Calculated properties

When rhombohedral Cu$_3$Ti$_3$S$_8$ (space group R$\bar{3}$m) is calculated with the RPA on a reaction (on r²SCAN's orbitals, with some energies from r²SCAN) (remark: from its rivals), the mean voltage with Li down to 0.05 V by the RPA is 1.49 V.